InGaZnO4 (amorphous, quench rate = 270 K/ps), Zn atom (bonded to 4 O at 1.92 to 2.17 Å), quenched sample no. 1, free of defects; DFT (r2SCAN) (remark: such values missed their lab check; a learned potential made the glass); C_Q (e²qQ/h) of ⁶⁷Zn: 28.3 MHz; η (EFG): 0.49